Calculations on a C atom (bonded to 4 Si at 1.86 to 1.95 Å; 3.1 Å from the defect's centre; 3.7 Å into the 4H-SiC from the interface) at a C vacancy (charge +2; 5.6 Å into the 4H-SiC from the interface) in a stack of SiO2 film on (1-100)-oriented 4H-SiC with hybrid DFT (HSE06) (remark: one small model of the interface) yield an IAO partial charge on C in the ground state of -1.04 e.